Calculated properties

We ran r2SCAN on the Pt-Zn compound PtZn$_{8}$ (space group I4/mmm) and found that its energy width ΔE of the hyperbolic window is 0.00 eV and its avg. Im ε$_{inter}$ for λ from 800 to 2500 nm is 57.
When the Mg-Ir-Zn compound Mg$_{6}$IrZn$_{12}$ (space group R$\bar{3}$) is calculated with r2SCAN, the absorptive part of the interband relative permittivity at 0.5 eV is 120, the absorptive part of the interband relative permittivity at 0.75 eV is 75, the absorptive part of the interband relative permittivity at 1 eV is 68, the absorptive part of the interband relative permittivity at 1.25 eV is 50, the absorptive part of the interband relative permittivity at 1.5 eV is 37 and the absorptive part of the interband relative permittivity at 2 eV is 22.
When ZnSc$_{2}$O$_{4}$ spinel is calculated with r2SCAN, the rate of change of the band gap with pressure is 12.2 meV/GPa, the calculated band gap volume deformation potential is -2.01 eV, the calculated direct-gap volume deformation potential a$_{V}$ is -2.01 eV and the bulk modulus is 165 GPa.
We ran r2SCAN+U on K$_{2}$UW$_{3}$O$_{12}$ (potassium uranium tungsten oxide) (space group R$\bar{3}$m) and found that its net magnetic moment μ is 0.11 μB per atom.
When ScFeCo (space group Imma) is calculated with r2SCAN, the nearest-neighbour Fe–Co distance is 2.46 Å and the nearest-neighbour Sc–Co distance is 2.82 Å.
We ran r2SCAN on Rb$_{3}$AgSi$_{4}$ (rubidium silver silicide) (space group Pmmn) and found that its DOS effective mass m$_{d}$* of the conduction band is 0.99 m₀, its conduction band effective density of states N$_{c}$ at 300 K is 2.5e+19 per cm³, its energy separation between the two lowest conduction bands is 0.00 eV, its effective hole mass is 0.59 m₀, its valence band DOS mass is 4.4 m₀ and its effective valence band density of states (300 K) is 2.3e+20 per cm³.
When the Mg-W-Rh compound MgWRh$_{6}$ (space group P4/mmm) is calculated with r2SCAN, the volume per atom is 14.1 Å³ per atom.
When CaAgCu$_{2}$Cl$_{6}$ (calcium silver copper chloride) (space group P$\bar{1}$) is calculated with r2SCAN+U, the nearest-neighbour Cu–Cl distance is 2.24 Å, the nearest-neighbour Ag–Cl distance is 2.59 Å and the nearest-neighbour Ca–Cl distance is 2.70 Å.